Simulation summary

[r²SCAN shifted to the HSE06 gap] Li3SrOsN3 (space group R-3): refractive index at long wavelengths = 3.20, electronic permittivity = 10.3, refractive index at 589 nm = 2.74, birefringence at long wavelengths = 0.327, birefringence at 589 nm = 0.333, onset of direct absorption at 1 per μm = 0.97 eV
[r2SCAN] Cu₃Au₂Be₂ (space group C2/m): reflectance (450 nm) = 56 %, reflectance (550 nm) = 69 %, reflectance (633 nm) = 75 %, reflectance (650 nm) = 75 %
[r2SCAN] RbLuBeS₃ (space group Cmcm): volume = 23.8 Å³/atom
[r2SCAN] TbB₂C₂ (space group P4/mbm): permittivity at 633 nm (ε1) = -0.17, permittivity at 633 nm (ε2) = 6.3